Computed values

CoPtAg2Al4 (space group P4mm)
functional: PBEsol
lowest zone-centre optic mode frequency (negative when imaginary): 48.39 cm⁻¹